Calculated properties

Task: estimate the Meep, on r2SCAN with the gap of HSE06 result for tetragonal gallium hafnium niobium oxide (GaHfNbO6) (#82) (gap: HSE06, wavelength: 196, period: 102, width: 30, height: 152).
Answer: WGP transmittance at 196 nm 29 %